Simulation summary

rhodium silicide [#62], freestanding 0.46-nm-thick (010)-oriented thin film, 3 atomic layers thick, [100] transport direction, T = 300 K by DFT-r2SCAN (remark: not checked against measurements; magnetic here, unlike the bulk, perhaps spuriously; functionals differ widely on its moments) -> ballistic conductance normalised to width 2.91 G₀/nm, Sharvin conductance per unit cross section GSh/A 0.486 ×10¹⁵ S/m², ballistic conductance per unit area relative to bulk 4.16, electrical conductivity normalized to the bulk value for the same constant relaxation time 7.55, ratio of majority-spin to total ballistic conductance 49 %
diplatinum silicide [#139], freestanding 0.7-nm-thick (001)-oriented thin film, 5 atomic layers thick, Si-terminated top and bottom, current in the [110] direction at 300 K by PBEsol + non-self-consistent spin-orbit coupling on rescaled r²SCAN geometries (remark: not checked against measurements) -> ballistic conductance normalised to width 5.70 G₀/nm, Sharvin conductance per unit cross section GSh/A 0.638 ×10¹⁵ S/m², ballistic conductance per unit area relative to bulk 1.24, electrical conductivity normalized to the bulk value for the same constant relaxation time 0.714
WSi2 [I4/mmm], free-standing 1.14 nm thick (110) film, 5 atomic layers, with 5.6 Cl atoms/nm² adsorbed in an ordered layer on the top face, 300 K, current along [1-10] by PBEsol + non-self-consistent spin-orbit coupling on rescaled r²SCAN geometries (remark: not checked against measurements) -> ballistic conductance normalised to width 5.72 G₀/nm, Sharvin conductance per unit cross section GSh/A 0.390 ×10¹⁵ S/m², ballistic conductance per unit area relative to bulk 2.96, electrical conductivity normalized to the bulk value for the same constant relaxation time 1.37, ballistic conductance relative to the clean film along the same crystal direction 0.914
PtAl intermetallic [#198], freestanding 0.73-nm-thick (100)-oriented thin film, 6-atomic-layer slab, both sides Al/Pt-terminated and cleaved 0.92 Å above the next Al/Pt plane, top side covered by an ordered Cl overlayer (4.2 atoms nm⁻²), at 300 K, current parallel to the less conductive in-plane <100> axis by DFT-r2SCAN (remark: not checked against measurements) -> ballistic conductance normalised to width 3.48 G₀/nm, Sharvin conductance per unit cross section GSh/A 0.368 ×10¹⁵ S/m², ballistic conductance per unit area relative to bulk 1.82, electrical conductivity normalized to the bulk value for the same constant relaxation time 1.76, ballistic conductance relative to the clean film along the same crystal direction 0.778
nickel monosilicide [#62], freestanding 1.28-nm-thick (100)-oriented thin film, 20 atomic planes, both sides ending in Si 0.87 Å above the adjacent Ni plane as cut, ordered F overlayer adsorbed on the upper side at 5.4 atoms nm⁻², current in the [010] direction at 300 K by PBEsol on rescaled r²SCAN geometries (remark: not checked against measurements) -> ballistic conductance normalised to width 9.12 G₀/nm, Sharvin conductance per unit cross section GSh/A 0.554 ×10¹⁵ S/m², ballistic conductance per unit area relative to bulk 0.959, electrical conductivity normalized to the bulk value for the same constant relaxation time 0.580, ballistic conductance relative to the clean film along the same crystal direction 1.04
NbP [I41md], free-standing 0.66 nm thick (112) film, 6 atomic layers, unlike faces with the top one Nb-terminated, with 3.4 F atoms/nm² adsorbed in an ordered layer on the top face, 300 K, current along [1-10] by PBEsol on rescaled r²SCAN geometries (remark: not checked against measurements; functionals differ widely on its moments) -> ballistic conductance normalised to width 2.89 G₀/nm, Sharvin conductance per unit cross section GSh/A 0.344 ×10¹⁵ S/m², ballistic conductance per unit area relative to bulk 4.78, electrical conductivity normalized to the bulk value for the same constant relaxation time 1.79, ballistic conductance relative to the clean film along the same crystal direction 0.621
gold [#225], freestanding 1.19-nm-thick (111)-oriented thin film, 5 atomic layers thick, top surface covered by an ordered nitrogen overlayer at 6.8 atoms nm⁻², T = 300 K, current ∥ [10-1] by RPBE on rescaled r²SCAN geometries (remark: not checked against measurements) -> ballistic conductance per unit width at E − EF = -0.2 eV 8.27 G₀/nm, ballistic conductance per unit width at E − EF = -0.1 eV 8.05 G₀/nm, ballistic conductance per unit width at E − EF = +0.1 eV 7.81 G₀/nm, ballistic conductance per unit width at E − EF = +0.2 eV 8.23 G₀/nm
ditantalum silicide [#140], freestanding 1.76-nm-thick (101)-oriented thin film, atomic layers: 27, termination: Ta on Si (both faces), unrelaxed first interlayer spacing: 0.34 Å, temperature: 300 K, current direction: [010] by DFT-r2SCAN (remark: not checked against measurements) -> ballistic conductance per unit width at E − EF = -0.2 eV 5.02 G₀/nm, ballistic conductance per unit width at E − EF = -0.1 eV 4.71 G₀/nm, ballistic conductance per unit width at E − EF = +0.1 eV 4.10 G₀/nm, ballistic conductance per unit width at E − EF = +0.2 eV 4.74 G₀/nm
niobium disilicide [#180], freestanding 0.43-nm-thick (10-11)-oriented thin film, 11-layer slab, Si-terminated on both sides, outermost Si–Si interlayer spacing 0.67 Å before relaxation, transport along [11-2-3] at 300 K by RPBE on rescaled r²SCAN geometries (remark: not checked against measurements; the relaxation wasn't fully converged; functionals differ widely on its moments; very sensitive to the Fermi level) -> ballistic conductance normalised to width 1.16 G₀/nm, Sharvin conductance per unit cross section GSh/A 0.207 ×10¹⁵ S/m², ballistic conductance per unit area relative to bulk 0.564, electrical conductivity normalized to the bulk value for the same constant relaxation time 0.186, ratio of majority-spin to total ballistic conductance 44 %
hafnium disilicide [#63], freestanding 1.82-nm-thick (001)-oriented thin film, 10 atomic layers thick, [1-10] transport direction, T = 300 K by RPBE on rescaled r²SCAN geometries (remark: not checked against measurements) -> ballistic conductance normalised to width 4.36 G₀/nm, Sharvin conductance per unit cross section GSh/A 0.184 ×10¹⁵ S/m², ballistic conductance per unit area relative to bulk 0.734, electrical conductivity normalized to the bulk value for the same constant relaxation time 0.522
tantalum disilicide [#180], freestanding 0.22-nm-thick (0001)-oriented thin film, 1-atomic-layer slab, [10-10] transport direction, 300 K by DFT-r2SCAN (remark: not checked against measurements; the relaxation wasn't fully converged; magnetic here, unlike the bulk, perhaps spuriously; the density wasn't fully converged) -> ballistic conductance per unit width at E − EF = -0.2 eV 4.64 G₀/nm, ballistic conductance per unit width at E − EF = -0.1 eV 4.61 G₀/nm, ballistic conductance per unit width at E − EF = +0.1 eV 4.67 G₀/nm, ballistic conductance per unit width at E − EF = +0.2 eV 4.35 G₀/nm
CuAl2 [I4/mcm], free-standing 0.99 nm thick (110) film, 9 atomic layers, both faces Al-terminated and cut 1.35 Å above the next Al layer, with 4.9 Cl atoms/nm² adsorbed in an ordered layer on the top face, 300 K, current along [001] by DFT-r2SCAN (remark: not checked against measurements) -> ballistic conductance normalised to width 7.16 G₀/nm, Sharvin conductance per unit cross section GSh/A 0.561 ×10¹⁵ S/m², ballistic conductance per unit area relative to bulk 0.503, electrical conductivity normalized to the bulk value for the same constant relaxation time 0.306, ballistic conductance relative to the clean film along the same crystal direction 0.615
tantalum carbide [#225], freestanding 1.12-nm-thick (100)-oriented thin film, 5 atomic layers thick, [001] transport direction, T = 300 K by RPBE on rescaled r²SCAN geometries (remark: not checked against measurements) -> ballistic conductance per unit width at E − EF = -0.2 eV 13.5 G₀/nm, ballistic conductance per unit width at E − EF = -0.1 eV 13.8 G₀/nm, ballistic conductance per unit width at E − EF = +0.1 eV 13.7 G₀/nm, ballistic conductance per unit width at E − EF = +0.2 eV 13.7 G₀/nm
iridium [#225], freestanding 3.11-nm-thick (111)-oriented thin film, 14 atomic layers thick, top surface covered by an ordered nitrogen overlayer at 7.8 atoms nm⁻², T = 300 K, current ∥ [1-21] by PBEsol on rescaled r²SCAN geometries (remark: not checked against measurements) -> ballistic conductance per unit width at E − EF = -0.2 eV 60.1 G₀/nm, ballistic conductance per unit width at E − EF = -0.1 eV 61.4 G₀/nm, ballistic conductance per unit width at E − EF = +0.1 eV 59.2 G₀/nm, ballistic conductance per unit width at E − EF = +0.2 eV 58.7 G₀/nm
iridium monosilicide [#62], freestanding 1.94-nm-thick (100)-oriented thin film, atomic layers: 21, termination: Si on Ir (both faces), unrelaxed first interlayer spacing: 1.00 Å, temperature: 300 K, current direction: [001] by PBEsol on rescaled r²SCAN geometries (remark: not checked against measurements) -> ballistic conductance per unit width at E − EF = -0.2 eV 11.4 G₀/nm, ballistic conductance per unit width at E − EF = -0.1 eV 10.5 G₀/nm, ballistic conductance per unit width at E − EF = +0.1 eV 10.5 G₀/nm, ballistic conductance per unit width at E − EF = +0.2 eV 10.3 G₀/nm
Cu2Al3 intermetallic [#164], freestanding 2.99-nm-thick (0001)-oriented thin film, atomic layers: 30, termination: Al on Cu (both faces), unrelaxed first interlayer spacing: 0.95 Å, temperature: 300 K, current direction: [11-20] by PBEsol on rescaled r²SCAN geometries (remark: not checked against measurements; run without spin, though it may be magnetic) -> ballistic conductance per unit width at E − EF = -0.2 eV 21.4 G₀/nm, ballistic conductance per unit width at E − EF = -0.1 eV 22.2 G₀/nm, ballistic conductance per unit width at E − EF = +0.1 eV 20.9 G₀/nm, ballistic conductance per unit width at E − EF = +0.2 eV 20.0 G₀/nm
TaN [P-6m2], free-standing 3.03 nm thick (0001) film, 21 atomic layers, both faces Ta-terminated, 300 K, current along [1-100] by PBEsol + non-self-consistent spin-orbit coupling on rescaled r²SCAN geometries (remark: not checked against measurements; functionals differ widely on its moments) -> ballistic conductance per unit width at E − EF = -0.2 eV 10.9 G₀/nm, ballistic conductance per unit width at E − EF = -0.1 eV 9.82 G₀/nm, ballistic conductance per unit width at E − EF = +0.1 eV 7.16 G₀/nm, ballistic conductance per unit width at E − EF = +0.2 eV 6.02 G₀/nm
OsAl intermetallic [#221], freestanding 2.97-nm-thick (110)-oriented thin film, 14 atomic layers thick, [1-10] transport direction, T = 300 K by RPBE on rescaled r²SCAN geometries (remark: not checked against measurements) -> ballistic conductance per unit width at E − EF = -0.2 eV 38.3 G₀/nm, ballistic conductance per unit width at E − EF = -0.1 eV 37.7 G₀/nm, ballistic conductance per unit width at E − EF = +0.1 eV 35.2 G₀/nm, ballistic conductance per unit width at E − EF = +0.2 eV 32.2 G₀/nm
tantalum phosphide [#109], freestanding 3.04-nm-thick (112)-oriented thin film, asymmetric slab of 28 atomic layers, Ta-terminated top surface, T = 300 K, transport along [1-10] by PBEsol + non-self-consistent spin-orbit coupling on rescaled r²SCAN geometries (remark: not checked against measurements; functionals differ widely on its moments) -> ballistic conductance per unit width at E − EF = -0.2 eV 3.63 G₀/nm, ballistic conductance per unit width at E − EF = -0.1 eV 4.27 G₀/nm, ballistic conductance per unit width at E − EF = +0.1 eV 3.62 G₀/nm, ballistic conductance per unit width at E − EF = +0.2 eV 4.37 G₀/nm
titanium disilicide [#70], freestanding 1.24-nm-thick (010)-oriented thin film, a < b < c, 18 atomic layers thick, both surfaces Si-terminated and cut 0.72 Å above the next Ti layer, ordered Cl adlayer of 4.9 atoms/nm² on the top surface, transport along [100] at 300 K by DFT-r2SCAN (remark: not checked against measurements) -> ballistic conductance per unit width at E − EF = -0.2 eV 8.24 G₀/nm, ballistic conductance per unit width at E − EF = -0.1 eV 7.93 G₀/nm, ballistic conductance per unit width at E − EF = +0.1 eV 6.29 G₀/nm, ballistic conductance per unit width at E − EF = +0.2 eV 6.05 G₀/nm
Ni2Al3 intermetallic [#164], freestanding 0.42-nm-thick (10-10)-oriented thin film, 4 atomic layers thick, Al-terminated top and bottom, current in the [0001] direction at 300 K by DFT-r2SCAN (remark: not checked against measurements; very sensitive to the Fermi level) -> ballistic conductance normalised to width 0.730 G₀/nm, Sharvin conductance per unit cross section GSh/A 0.136 ×10¹⁵ S/m², ballistic conductance per unit area relative to bulk 0.318, electrical conductivity normalized to the bulk value for the same constant relaxation time 0.184
titanium aluminide [#123], freestanding 1.39-nm-thick (111)-oriented thin film, 6-atomic-layer film at 300 K, current flow parallel to [11-2], indexed in the four-atom cell setting by DFT-r2SCAN (remark: not checked against measurements; a lower magnetic state may have been missed; magnetic here, unlike the bulk, perhaps spuriously) -> ballistic conductance normalised to width 8.06 G₀/nm, Sharvin conductance per unit cross section GSh/A 0.450 ×10¹⁵ S/m², ballistic conductance per unit area relative to bulk 0.566, electrical conductivity normalized to the bulk value for the same constant relaxation time 0.469, ratio of majority-spin to total ballistic conductance 56 %
molybdenum phosphide [#187], freestanding 3.02-nm-thick (0001)-oriented thin film, 19-atomic-layer slab, Mo termination on both surfaces, ordered N overlayer adsorbed on the upper one at a coverage of 5.5 atoms/nm², 300 K, current ∥ [11-20] by PBEsol + non-self-consistent spin-orbit coupling on rescaled r²SCAN geometries (remark: not checked against measurements) -> ballistic conductance normalised to width 19.9 G₀/nm, Sharvin conductance per unit cross section GSh/A 0.515 ×10¹⁵ S/m², ballistic conductance per unit area relative to bulk 0.820, electrical conductivity normalized to the bulk value for the same constant relaxation time 0.527, ballistic conductance relative to the clean film along the same crystal direction 0.835
platinum silicide [#62], freestanding 1.79-nm-thick (001)-oriented thin film, atomic layers: 24, termination: Si on Pt (both faces), unrelaxed first interlayer spacing: 0.66 Å, temperature: 300 K, current direction: [010] by DFT-r2SCAN (remark: not checked against measurements) -> ballistic conductance per unit width at E − EF = -0.2 eV 11.8 G₀/nm, ballistic conductance per unit width at E − EF = -0.1 eV 11.0 G₀/nm, ballistic conductance per unit width at E − EF = +0.1 eV 9.88 G₀/nm, ballistic conductance per unit width at E − EF = +0.2 eV 9.76 G₀/nm